First-principles data

According to PET-OMAD-S+D3(BJ) (machine-learned potential), Li<sub>6</sub>SbBi in R-3m (biaxially strained by +0.5% in the (0001) plane) has a strain energy E<sub>s</sub> of 0.280 meV atom⁻¹ and a ⟨σ<sub>∥</sub>⟩ (tension positive) of 0.513 GPa.
At the PBEsol level, a sheet of ordered Mo<sub>0.25</sub>W<sub>0.75</sub>Se<sub>1.5</sub>Te<sub>0.5</sub> (+1% in-plane uniaxial strain perpendicular to the shortest lattice vector) shows a strain energy E<sub>s</sub> of 0.950 meV atom⁻¹ and an in-plane uniaxial stress (+ tensile, − compressive) of 1.106 N/m.
At the PBE level, ordered Ba<sub>0.8</sub>Ca<sub>0.2</sub>ZrO<sub>3</sub> in Cmmm (ε_[001] = +1%, uniaxial) shows a strain energy E<sub>s</sub> of 1.163 meV atom⁻¹ and an axial stress under uniaxial loading (tensile positive) of 2.484 GPa.
At the SevenNet-0 (machine-learned potential) level, ordered Cd<sub>0.5</sub>Zn<sub>0.5</sub>S<sub>0.5</sub>Se<sub>0.5</sub> in P3m1 (biaxially strained by +2.4% in the (0001) plane) shows a strain energy E<sub>s</sub> of 7.870 meV atom⁻¹ and a ⟨σ<sub>∥</sub>⟩ (tension positive) of 2.042 GPa.
According to rev-vdW-DF2, thiogallate-type cadmium thioaluminate (biaxially strained by +1% in the (110) plane) has a strain energy E<sub>s</sub> of 1.177 meV atom⁻¹ and a ⟨σ<sub>∥</sub>⟩ (tension positive) of 0.837 GPa.
According to PET-OMat-S (machine-learned potential), Pb<sub>3</sub>Si<sub>5</sub> in Pmm2 ((001) in-plane biaxial strain of +2%, no out-of-plane cell relaxation) has a strain energy E<sub>s</sub> of 6.657 meV atom⁻¹ and a ⟨σ<sub>∥</sub>⟩ (tension positive) of 1.858 GPa.
According to PBEsol, PbSnSeTe in P4/mmm (+1.2% shear, axes [110] and [001]) has a strain energy E<sub>s</sub> of 0.206 meV atom⁻¹ and a shear component of the stress tensor of 0.189 GPa.
At the PET-MAD-S 1.6 (machine-learned potential) level, Ba<sub>4</sub>AlSn<sub>3</sub> in Pmm2 (biaxially strained by +1.2% in the (001) plane) shows a strain energy E<sub>s</sub> of 2.023 meV atom⁻¹ and a ⟨σ<sub>∥</sub>⟩ (tension positive) of 0.677 GPa.
At the SevenNet-0+D3(BJ) (machine-learned potential) level, ordered AlAs<sub>0.5</sub>P<sub>0.5</sub> in R3m ((11-20) in-plane biaxial strain of +1.5%, no out-of-plane cell relaxation) shows a strain energy E<sub>s</sub> of 5.690 meV atom⁻¹ and a ⟨σ<sub>∥</sub>⟩ (tension positive) of 2.758 GPa.
At the rigid-ion Morse (force field) level, Mg<sub>2</sub>ZnO<sub>3</sub> in P-3m1 (ε_[0001] = -0.5%, uniaxial) shows a strain energy E<sub>s</sub> of 0.201 meV atom⁻¹ and an axial stress under uniaxial loading (tensile positive) of -1.373 GPa.
At the PET-OMAD-S (machine-learned potential) level, Cd<sub>2</sub>HgTe<sub>3</sub> in C222 (biaxially strained by +2% in the (001) plane) shows a strain energy E<sub>s</sub> of 2.815 meV atom⁻¹ and a ⟨σ<sub>∥</sub>⟩ (tension positive) of 0.681 GPa.
At the PBEsol level, Zr<sub>2</sub>PbSiO<sub>8</sub> in I-4m2 (ε_[001] = +0.8%, uniaxial) shows a strain energy E<sub>s</sub> of 0.750 meV atom⁻¹ and an axial stress under uniaxial loading (tensile positive) of 2.456 GPa.
According to SevenNet-l3i5 (machine-learned potential), MgZn4O5 in Cm (+2% biaxial strain in the (100) plane, other dimensions held) has a strain energy E<sub>s</sub> of 8.727 meV atom⁻¹ and a ⟨σ<sub>∥</sub>⟩ (tension positive) of 5.436 GPa.
At the Stillinger-Weber (force field) level, a sheet of MoSSe (+2% uniaxial strain in its plane, at right angles to a shortest lattice vector) shows a strain energy E<sub>s</sub> of 3.518 meV atom⁻¹ and an in-plane uniaxial stress (+ tensile, − compressive) of 1.870 N/m.
At the MACE-MPA-0 (machine-learned potential) level, polar orthorhombic zirconia (ε_[001] = +2.25%, uniaxial) shows a strain energy E<sub>s</sub> of 5.854 meV atom⁻¹ and an axial stress under uniaxial loading (tensile positive) of 7.038 GPa.
According to PBEsol, Ga<sub>2</sub>AlAs<sub>3</sub> in Imm2 ((001) in-plane biaxial strain of +4.5%, no out-of-plane cell relaxation) has a strain energy E<sub>s</sub> of 41.96 meV atom⁻¹ and a ⟨σ<sub>∥</sub>⟩ (tension positive) of 5.910 GPa.
According to SevenNet-0 (machine-learned potential), beta-silver bismuth selenide (biaxially strained by -2.4% in the (11-20) plane) has a strain energy E<sub>s</sub> of 6.488 meV atom⁻¹ and a ⟨σ<sub>∥</sub>⟩ (tension positive) of -1.746 GPa.
According to SevenNet-l3i5+D3(BJ) (machine-learned potential), ordered In<sub>0.25</sub>Ga<sub>0.75</sub>Se<sub>0.75</sub>S<sub>0.25</sub> in P3m1 (biaxially strained by -1.6% in the (0001) plane) has a strain energy E<sub>s</sub> of 4.210 meV atom⁻¹ and a ⟨σ<sub>∥</sub>⟩ (tension positive) of -1.710 GPa.
At the r²SCAN level, Cd<sub>2</sub>ZnTe<sub>3</sub> in Imm2 (ε_[001] = +1.5%, uniaxial) shows a strain energy E<sub>s</sub> of 0.699 meV atom⁻¹ and an axial stress under uniaxial loading (tensile positive) of 0.463 GPa.
According to GFN1-xTB (tight binding), Bi2Te3 in R-3m (-2% biaxial strain in the (0001) plane) has a strain energy E<sub>s</sub> of 3.275 meV atom⁻¹ and a ⟨σ<sub>∥</sub>⟩ (tension positive) of -0.875 GPa.
According to SevenNet-l3i5 (machine-learned potential), CuIn2Sn2 in C2/c (+1% biaxial strain in the (100) plane) has a strain energy E<sub>s</sub> of 0.657 meV atom⁻¹ and a ⟨σ<sub>∥</sub>⟩ (tension positive) of 0.430 GPa.
At the PET-OMat-S+D3(BJ) (machine-learned potential) level, VSnS<sub>4</sub> in P3m1 ((0001) in-plane biaxial strain of -2.25%, no out-of-plane cell relaxation) shows a strain energy E<sub>s</sub> of 9.586 meV atom⁻¹ and a ⟨σ<sub>∥</sub>⟩ (tension positive) of -3.551 GPa.
According to PBEsol, YSc<sub>2</sub>N<sub>3</sub> in I4/mmm ((001) in-plane biaxial strain of +2.4%, no out-of-plane cell relaxation) has a strain energy E<sub>s</sub> of 18.83 meV atom⁻¹ and a ⟨σ<sub>∥</sub>⟩ (tension positive) of 9.758 GPa.
According to PET-OMAD-S (machine-learned potential), ordered Ga<sub>0.875</sub>Al<sub>0.125</sub>As in Cm (biaxially strained by +1% in the (100) plane) has a strain energy E<sub>s</sub> of 2.011 meV atom⁻¹ and a ⟨σ<sub>∥</sub>⟩ (tension positive) of 1.397 GPa.